DFT results

MACE-MPA-0 (machine-learned potential) predicts that ZrNb5CN5 (space group #99) (-1.6% [001] uniaxial strain) has an E(ε) − E(0) of 3.247 meV/atom and a uniaxial stress (+ tensile, − compressive) of -5.978 GPa. DFT (PBEsol) gives rock-salt SnTe (space group Fm-3m) (+0.75% biaxial strain in the (0001) plane) an E(ε) − E(0) of 0.732 meV/atom and an average in-plane stress (tensile positive) of 0.506 GPa. PBE+D3(BJ) gives hexagonal GaS (+0.8% (0001) biaxial strain) an E(ε) − E(0) of 0.979 meV/atom and an average in-plane stress (tensile positive) of 1.046 GPa. PET-OMat-S (machine-learned potential) gives Mn2Ir2SnSi (space group #31) (+2% (001) biaxial strain) an E(ε) − E(0) of 2.465 meV/atom and an average in-plane stress (tensile positive) of 1.283 GPa. DFT (PBE) gives In3P2As (space group #156) (+1.5% (0001) biaxial strain) an E(ε) − E(0) of 4.423 meV/atom and an average in-plane stress (tensile positive) of 1.651 GPa. PET-OMat-S (machine-learned potential) predicts that Au4PbGeP4 (space group Amm2) (+2.25% biaxial strain in the (010) plane, other dimensions held) has an E(ε) − E(0) of 15.00 meV/atom and an average in-plane stress (tensile positive) of 4.742 GPa. MACE-MPA-0 (machine-learned potential) gives PbSrHfNbO6 (space group #216) (-1.5% (001) biaxial strain) an E(ε) − E(0) of 6.694 meV/atom and an average in-plane stress (tensile positive) of -5.223 GPa. MACE-MPA-0 (machine-learned potential) predicts that MgCd2ZnO4 (space group Pm) (+1.2% biaxial strain in the (001) plane) has an E(ε) − E(0) of 1.393 meV/atom and an average in-plane stress (tensile positive) of 1.298 GPa. SevenNet-l3i5+D3(BJ) (machine-learned potential) predicts that Ga5As2Sb3 (space group #160) (+2% equibiaxial strain in (0001), other strain components zero) has an E(ε) − E(0) of 7.874 meV/atom and an average in-plane stress (tensile positive) of 2.274 GPa. SevenNet-0 (machine-learned potential) gives θ-TaN (+1.5% (0001) biaxial strain) an E(ε) − E(0) of 8.541 meV/atom and an average in-plane stress (tensile positive) of 8.187 GPa. DFT (PBEsol) gives Na2H3CO4F (space group P21/m) (-2% biaxial strain in the (010) plane) an E(ε) − E(0) of 3.039 meV/atom and an average in-plane stress (tensile positive) of -2.351 GPa. PET-OMAD-S (machine-learned potential) predicts that Pb5STe4 (space group #139) (+3% [100] uniaxial strain) has an E(ε) − E(0) of 2.903 meV/atom and a uniaxial stress (+ tensile, − compressive) of 0.973 GPa.